Simulation summary

Task: estimate the r²SCAN result for Pd2VO6 (space group P42/mnm).
Answer: net magnetic moment μ 0.00 μ_B/atom

Task: estimate the r2SCAN+rVV10 result for Al$_{5}$Sb$_{4}$P (space group Cmc2$_{1}$).
Answer: net magnetic moment μ 0.00 μ_B/atom